Computed values

[finite-field PBEsol] otherwise H-terminated Si(110), those unreacted Si-H bonds that were held in place (8 per cell) around the step PH3(g) → PH2* + H* (at two bonded surface atoms (bare Si and bare Si)), 1.3 nm² cell (remark: not checked against measurements; each bond is taken as a local mode): total infrared stretching intensity before the reaction step, polarised perpendicular to the surface = 57 km/mol
[finite-field PBEsol] α-cristobalite SiO2(101) surface with 4.9 single silanol groups per nm², those unreacted O-H bonds that were held in place (1 per cell) around the step O-MoOCl3* + NH3 → O-MoOCl2(NH2)* + HCl (earlier: MoOCl4 binds at O-H and loses Cl as HCl), 1.6 nm² cell (remark: not checked against measurements; each bond is taken as a local mode): total infrared stretching intensity before the reaction step, polarised perpendicular to the surface = 2 km/mol
[finite-field PBEsol] amorphous InGaZnO4 with a surface OH density of 6.9 nm⁻², those unreacted O-H bonds that were held in place (4 per cell) around the step O-H* + O-MoO2Cl* → (O)2MoO2* + HCl (earlier: MoO2Cl2 binds at O-H and loses Cl as HCl), 1.2 nm² cell (remark: not checked against measurements; one small patch, and a learned potential made the glass; each bond is taken as a local mode): total infrared stretching intensity before the reaction step, polarised perpendicular to the surface = 59 km/mol
[finite-field PBEsol] hydroxylated m-HfO2(-111) surface (OH coverage: 2.3 nm⁻² terminal, 2.3 nm⁻² bridging), those unreacted O-H bonds that were held in place (4 per cell) around the step O-H* + HfCp2Cl2 → O-Hf(C5H5)2Cl* + HCl, 1.3 nm² cell (remark: not checked against measurements; other bonds also changed, which the equation doesn't show; each bond is taken as a local mode): total infrared stretching intensity before the reaction step, polarised perpendicular to the surface = 89 km/mol